First-principles data

Calculations on beryllium arsenide (I-42d, no. 122) (temperature: 300, bands: hse06, carriers: electrons, doping: 19) with AMSET without the carriers' screening of phonons (r2SCAN's bands fitted to HSE06's, with spin-orbit coupling) yield an AMSET electron drift mobility at T = 300 K of 412 cm² V⁻¹ s⁻¹, an AMSET electron mobility along the second-best axis at 300 K of 533 cm² V⁻¹ s⁻¹, a ratio of POP to total scattering rate for electrons in the pristine crystal at T = 300 K of 88 %, a Fröhlich scattering rate for electrons in the pristine material at 300 K of 12.7 per ps, an AMSET-calculated mobility at 300 K for an electron concentration of 10¹⁹ cm⁻³ of 157 cm² V⁻¹ s⁻¹ and an electron conductivity σn at 300 K (10¹⁹ electrons/cm³, AMSET) of 251 S/cm.
With r2SCAN+U, we obtain for Cu2Pd3O8 (Pmn21, no. 31) a formation energy of -0.59 eV/atom.
With r2SCAN+rVV10, we obtain for NaAg2TaSeS3 (Pmn21, no. 31) a density ρ of 4.98 g cm⁻³, an energy relative to competing phases of 64 meV per atom and a cohesive energy of the solid of 4.20 eV/atom.
Calculations on 2H-BaNiO3 (P63/mmc) with r2SCAN+U+rVV10 yield a density ρ of 6.23 g cm⁻³ and an energy relative to competing phases of -72 meV per atom.
With Boltzmann equation in PET-MAD, on a structure that the potential relaxed and DFT didn't, we obtain for NaCaLuZn3O6 (P212121, no. 19) (temperature: 300) a κC/(κP + κC) at 300 K (phonon BTE, ML potential) of 38.22 %, a four-phonon scattering rate normalized to the total rate for heat-carrying phonons at 300 K (BTE with MLP force constants) of 11.7 %, a mean free path above which phonons carry half of the heat at 300 K (Boltzmann transport, machine-learned potential) of 13.5 nm, a lattice thermal conductivity κa at 300 K (Boltzmann transport, ML potential) of 1.73 W/m·K, a b-axis lattice thermal conductivity at 300 K (machine-learned interatomic potential, phonon BTE) of 1.90 W/m·K and a c-axis phonon thermal conductivity κph at T = 300 K (Boltzmann transport equation, MLFF) of 1.57 W/m·K.
Calculations on Cu2SnBi6 (R-3m, no. 166) with r2SCAN+rVV10 yield a total magnetic moment per atom of 0.00 μB per atom.
With r2SCAN+rVV10, we obtain for the TaOsAs (112) surface (Pnma, no. 62) a γ_surf of 1.49 J/m2.
Calculations on Zr3Zn3N (Fd-3m, no. 227) with r2SCAN yield a shear modulus μ of 87 GPa and a Young's modulus of 216 GPa.
Calculations on Rh3Zn2Al (P4/mmm, no. 123) with r2SCAN yield a formation energy of -0.72 eV/atom.
Calculations on RaTcO3 (R-3m) with r2SCAN yield a density ρ of 8.38 g cm⁻³, an energy relative to competing phases of 6 meV per atom and a cohesive energy of the solid of 5.58 eV/atom.
With r2SCAN+U, we obtain for Mg4NiO5 (P63/mmc, no. 194) a computed smallest direct band-gap energy Eg,dir of 3.97 eV.
With r2SCAN, we obtain for AcVO3 (Pm-3m, no. 221) a maximum atomic magnetic moment μ_max of 1.37 μ_B, a μ_0M_s of 0.00 T, an absolute spin polarisation at the Fermi level of 0.00 % and a ferromagnetic stabilization energy relative to the lowest competing magnetic order of -85 meV per magnetic atom.